Calculated properties

When tetragonal Al2SrLi2O2N2 in P4_2/m is calculated with HSE, the theoretical bandgap is 4.8 eV.